Crystal, System, Method, Remark, Arrhenius activation energy for reaction from the adsorbed state (250 °C) [eV], log10 of the prefactor of the reaction from the adsorbed state in s⁻¹ at 250 °C, "log10 of the first-order rate constant for reaction of the adsorbed species, in s⁻¹, at 250 °C", log10 of the rate constant of the reverse reaction in s⁻¹ at 250 °C, log10 of the fraction of impinging molecules that react at 250 °C
bare tungsten(110), "reaction Hhfac → hfac* + H* (by O-H scission; Hhfac = hexafluoroacetylacetone (enol)), at a gas pressure of 10 Pa, in a 1.13 nm² simulation cell", transition-state theory on r2SCAN+rVV10, this method missed its lab check on sticking probabilities, 0.77, 13.7, 6.3, -8.7, 0.0